Calculated properties

rhombohedral CsGeCl3 (R3m, #160) | the Wannier-Mott model (on r²SCAN's masses and permittivity) (remark: by the Wannier-Mott model) | calculated electron–hole binding energy counted in the optical gap E_opt 0.14 eV
Ag2Ba2Te3 (R-3m, #166) | the Wannier-Mott model (on r²SCAN's masses and permittivity) (remark: by the Wannier-Mott model) | calculated electron–hole binding energy counted in the optical gap E_opt 0.05 eV
AlLiC (F-43m, #216) | the Wannier-Mott model (on r²SCAN's masses and permittivity) (remark: by the Wannier-Mott model) | calculated electron–hole binding energy counted in the optical gap E_opt 0.07 eV
ZnBa2TeO6 (Fm-3m, #225) | the Wannier-Mott model (on r²SCAN's masses and permittivity) (remark: by the Wannier-Mott model) | calculated electron–hole binding energy counted in the optical gap E_opt 0.15 eV
CdOHBr (R3m, #160) | the Wannier-Mott model (on r²SCAN's masses and permittivity) (remark: by the Wannier-Mott model) | calculated electron–hole binding energy counted in the optical gap E_opt 0.19 eV